Calculated properties

Q: What does GGA-PBEsol give for RuIr7 (Fm-3m)?
A: The atomic volume is 14.0 Å³ per atom.

Q: What does r²SCAN give for PtCu5 (P-62m)?
A: The atomic volume is 12.2 Å³ per atom.

Task: estimate the B3PW91 result for Pb3Hg3S4Se2 (P3m1).
Answer: atomic volume 32.2 Å³ per atom

Task: estimate the evGW@r²SCAN result for TlHfS2Cl (P21/m) (uniaxial [010] strain of -3%).
Answer: calculated band-gap energy 2.91 eV